a-SrTiO$_{3}$, reaction Ti-O + H2 → Ti-H + H-O of one molecule with one Ti-O bond, at one 1.74 Å bond picked as typical, with the attacked Ti bonded to 5 O, and the leaving O to 1 Ti and 3 Sr at angles of 111°, 127° and 142° to the bond, with the molecule beside it, before it reacts / r²SCAN+rVV10 (remark: a learned potential made the glass; other bonds change too) / Ti–O distance (attacked atom to leaving atom) 1.75 Å / r(Ti_attacked–H_mol) for the molecule's attacking atom 3.14 Å / H–H separation between the attacking and transferring atoms of the molecule 0.76 Å / d(O_leaving–H_transferred) 2.17 Å